Calculated properties

With HSE06 hybrid DFT, we obtain for Fe at an interstitial site in diamond cubic Si in Fd-3m (charge 0, spin 1, about Td symmetry, nucleus: Si with 4 Si at 2.34 to 2.36 Å, 4.74 Å from the atom with the most spin, mean of 4 alike) (remark: the isotropic part lacks core polarization) a ²⁹Si isotropic hf coupling (Axx + Ayy + Azz)/3 of 5.55 MHz and an A_dip(²⁹Si) (A∥ = A_iso + 2A_dip) of -0.46 MHz.